Calculations on tetragonal Tm2GeTe4 [P4122, #91] with r2SCAN+rVV10 yield a density of 6.95 g/cm³ and an energy above competing phases of 60 meV/atom.

Calculations on monoclinic Ru3Se5F2 [P21, #4] with r2SCAN+rVV10 yield a density of 7.20 g/cm³, an energy above competing phases of 46 meV/atom and a cohesive energy of 4.39 eV/atom.

With r2SCAN meta-GGA, we obtain for monoclinic Ge2IrO6 [P21/c, #14] a density of 8.19 g/cm³, an energy above competing phases of 9 meV/atom, a cohesive energy of 5.07 eV/atom and a states at Fermi level of 0.18 per eV per atom.

Calculations on tetragonal RhCo4Fe3 [P4/mbm, #127] with r2SCAN meta-GGA yield a density of 8.87 g/cm³, an energy above competing phases of 26 meV/atom, a cohesive energy of 4.94 eV/atom and a states at Fermi level of 0.64 per eV per atom.

With r2SCAN meta-GGA, we obtain for monoclinic NbPtLaO6 [P21/m, #11] a density of 7.13 g/cm³, an energy above competing phases of 79 meV/atom and a cohesive energy of 6.09 eV/atom.

Calculations on AlB4O7(OH) [Pmmn] with r2SCAN meta-GGA yield a density of 3.43 g/cm³, an energy above competing phases of 75 meV/atom and a cohesive energy of 6.28 eV/atom.

With r2SCAN meta-GGA, we obtain for tetragonal Ti2MnNiN4 [P4/mmm, #123] a density of 5.95 g/cm³, an energy above competing phases of 73 meV/atom, a cohesive energy of 5.62 eV/atom and a states at Fermi level of 0.25 per eV per atom.

Calculations on triclinic GaCu3O3 [P1, #1] with r2SCAN meta-GGA yield a density of 6.76 g/cm³, an energy above competing phases of 45 meV/atom, a cohesive energy of 4.33 eV/atom and a states at Fermi level of 0.10 per eV per atom.